Calculations on the (110) surface of LiAcS2 (space group P2_1/c) with r²SCAN+rVV10 (remark: about 0.4 eV more on a face of like energy) yield a semilocal electron affinity χ = E_vac − EC of 2.25 eV and an ionization potential (semilocal DFT) of 4.82 eV.